At the r2SCAN level, Sm$_4$GaSbS$_9$ in Aea2, orthorhombic shows an electron effective mass m$_{n}$* (density of states) of 2.9 m_e, a conduction-band effective DOS at 300 K of 1.3e+20 per cm³, a ΔE to next CB of 0.00 eV, an effective mass of a hole (m*$_{h}$) of 3.8 m_e, a density-of-states mass m$_{d}$* for holes of 5.6 m_e and an effective density of states for holes at T = 300 K of 3.4e+20 per cm³.